[r2SCAN] BeSiBiP [Cc]: Debye-averaged speed of sound = 3.40 km/s, longitudinal sound velocity along the fastest direction = 5.42 km/s, min. single-crystal sound speed (all directions) = 2.62 km/s, longitudinal acoustic impedance of the polycrystalline aggregate = 27.6 MRayl, κ_min (Cahill, 300 K) = 0.75 W/(m·K)
[r²SCAN+U] mcbirneyite (V2Cu3O8): Debye-averaged speed of sound = 2.97 km/s, longitudinal sound velocity along the fastest direction = 7.14 km/s, min. single-crystal sound speed (all directions) = 1.81 km/s, longitudinal acoustic impedance of the polycrystalline aggregate = 23.6 MRayl, κ_min (Cahill, 300 K) = 1.01 W/(m·K)
[r2SCAN] ZnSb4O9 [P2/c]: Debye-averaged speed of sound = 2.89 km/s, longitudinal sound velocity along the fastest direction = 6.17 km/s, min. single-crystal sound speed (all directions) = 1.64 km/s, longitudinal acoustic impedance of the polycrystalline aggregate = 30.9 MRayl, κ_min (Cahill, 300 K) = 0.91 W/(m·K)